With r2SCAN meta-GGA, we obtain for PdAgAuIn in F-43m a DOS at the Fermi level (SOC included) of 0.31 per eV per atom.
With r2SCAN meta-GGA, we obtain for Ca<sub>2</sub>Ni<sub>4</sub>Sb<sub>3</sub>As in P-4m2 a DOS at the Fermi level (SOC included) of 0.52 per eV per atom.
With r2SCAN meta-GGA, we obtain for LaRh2Ir3 in P6/mmm a DOS at the Fermi level (SOC included) of 1.16 per eV per atom and a cohesive energy including spin-orbit coupling of 5.99 eV per atom.
With r²SCAN+rVV10, we obtain for KAm<sub>2</sub>Cl<sub>8</sub> in P-1 a DOS at the Fermi level (SOC included) of 0.33 per eV per atom.
With r2SCAN meta-GGA, we obtain for ordered Hf<sub>0.125</sub>Ti<sub>0.875</sub>N in Fm-3m a DOS at the Fermi level (SOC included) of 0.43 per eV per atom and a cohesive energy including spin-orbit coupling of 6.72 eV per atom.
Calculations on Ta2CuZn3 in P63/mmc with r2SCAN meta-GGA yield a DOS at the Fermi level (SOC included) of 0.83 per eV per atom and a cohesive energy including spin-orbit coupling of 3.99 eV per atom.
With r2SCAN meta-GGA, we obtain for YPd<sub>7</sub>Te<sub>2</sub> in I4/mmm a DOS at the Fermi level (SOC included) of 0.48 per eV per atom.
Calculations on Ca<sub>2</sub>ScPt<sub>2</sub> in C2/c with r2SCAN meta-GGA yield a DOS at the Fermi level (SOC included) of 0.54 per eV per atom and a cohesive energy including spin-orbit coupling of 4.63 eV per atom.
Calculations on CaCe2PdPt2Pb3 in Amm2 with r2SCAN meta-GGA yield a DOS at the Fermi level (SOC included) of 0.56 per eV per atom.
With r2SCAN meta-GGA, we obtain for V4GaC2Sb in P-6m2 a DOS at the Fermi level (SOC included) of 0.53 per eV per atom.
Calculations on Ag<sub>4</sub>AuZn<sub>4</sub> in I4/mmm with r2SCAN meta-GGA yield a DOS at the Fermi level (SOC included) of 0.26 per eV per atom.
Calculations on LaRhPtGa<sub>2</sub> in P4/nmm with r2SCAN meta-GGA yield a DOS at the Fermi level (SOC included) of 0.42 per eV per atom.
With r2SCAN meta-GGA, we obtain for Ta<sub>3</sub>Mo<sub>2</sub>Mn in Cmmm a DOS at the Fermi level (SOC included) of 0.57 per eV per atom.
With r2SCAN meta-GGA, we obtain for VW<sub>3</sub>Cr<sub>2</sub> in P4/mmm a DOS at the Fermi level (SOC included) of 0.51 per eV per atom and a cohesive energy including spin-orbit coupling of 5.67 eV per atom.
With r2SCAN meta-GGA, we obtain for Hf<sub>3</sub>FeC in Cmcm a DOS at the Fermi level (SOC included) of 0.63 per eV per atom and a cohesive energy including spin-orbit coupling of 6.49 eV per atom.
Calculations on CuAu<sub>2</sub>ZnGa in P2<sub>1</sub>/m with r2SCAN meta-GGA yield a DOS at the Fermi level (SOC included) of 0.23 per eV per atom.